Computed values

| compound | symmetry | system | functional | remark | result |
|---|---|---|---|---|---|
| Ca₃YPt₄ | I4/mmm | -1.5% uniaxial strain parallel to [001] | r2SCAN+D3(BJ) | - | V/N 20.3 Å³/atom |
| NiWSe₄ | P2/c | - | r²SCAN | - | formation energy per atom -0.22 eV/atom |
| La₂YScO₆ | P2₁/c | biaxially strained by +1.6% in the (001) plane, cell otherwise fixed | HSE | - | calculated minimum direct energy gap 6.054 eV; strain energy per atom 7.957 meV atom⁻¹; mean in-plane stress (negative in compression) 5.721 GPa |
| SrBiFeSnO₆ | R3 | - | r²SCAN | not the ground state | bulk modulus B0 142 GPa |
| Sn₄Zn₂Se₅Te | P3m1 | - | r²SCAN | - | crystallographic density Dx 4.596 g/cm³; mean NN distance 2.658 Å; a 4.014 Å; cell length c 29.21 Å; mean distance d_avg of the 4 nearest atoms from the Sn site 3.099 Å |
| K₅AuAs₂ | R3̄m | - | HSE | - | calculated minimum direct energy gap 1.563 eV; Hill-averaged shear modulus GH 8.33 GPa; Hill Young's modulus EH 21.94 GPa; second-order elastic constant C11 35.82 GPa; second-order elastic constant C12 16.93 GPa; second-order elastic constant C13 6.05 GPa |
| In2Si | Fm-3m | - | r²SCAN | - | V/N 25.2 Å³/atom |
| PNO2F6 | C2/m | - | DD-PBE0 | - | calculated bandgap energy 9.88 eV |
| V₃MoN₂ | P3m1 | - | HSE | - | DOS near EF (about ±0.2 eV) 0.452 states/eV per atom |
| TiWRu₃Co₂Ni | I2₁2₁2₁ | - | BEEF-vdW | - | V/N 13.1 Å³/atom |
| RuCuAl₄ | P4/mmm | +2.25% isotropic strain within the (001) plane | DFT-LDA | - | V/N 16.2 Å³/atom |
| NbTiSnS₆ | P3m1 | - | rev-vdW-DF2 | - | DOS near EF (about ±0.2 eV) 0.331 states/eV per atom |